DFT results

At the DFT-PBEsol level, a (001) film of LaRuIn4 (about 15 Å thick (on the ordered crystal's own axes), with Ga for the outermost In) shows a theoretical band gap of 0.00 eV.